r2SCAN+rVV10 gives the reaction TiCl4 → TiCl3* + Cl* (dissociative adsorption) on bare monoclinic ZrO2(-111) (1.33 nm² cell) (remark: charges from the smooth valence density) a Q_Bader (gas-derived atoms, transition state) of -0.31 e and a total Bader charge of the atoms that came from the gas, with the products adsorbed of -0.34 e. r2SCAN+rVV10 predicts that the etch step *ZnF + HF(g) → *ZnF-F + H (on 1 O), where F is shared with Zn (HF splitting its H-F bond; once the site has reacted with 1 HF) on bare wurtzite ZnO(10-10) (1.34 nm² cell) (remark: charges from the smooth valence density) has a combined Bader charge at the saddle point of the atoms originally in the gas phase of -0.09 e and a total Bader charge of the gas-derived atoms in the adsorbed product state of -0.10 e. r2SCAN+rVV10 predicts that the reaction N2H4 → NHNH2* + H* (dissociative adsorption) on clean α-quartz SiO2(0001) terminated with Si–O–Si bridges (simulation box cross-sectional area: 1.44 nm2) (remark: the saddle covers only part of the step; the saddle may be that of another motion; charges from the smooth valence density) has a Q_Bader (gas-derived atoms, transition state) of -0.04 e. r2SCAN+rVV10 predicts that the reaction GaMe3 → GaMe2* + Me* (dissociative adsorption) on clean monoclinic HfO2 (-111) surface (simulation box cross-sectional area: 1.31 nm2) (remark: charges from the smooth valence density) has a total Bader charge of the atoms that came from the gas, with the products adsorbed of 0.10 e.